{"formula": "RuIrGa2", "sg": "P4/mmm", "xc": "r2SCAN+rVV10", "remark": "doubtful: it includes the strain energy of another functional's geometry", "energy of mixing from IrGa and RuGa in the Pm-3m structure [meV/atom]": -65.91}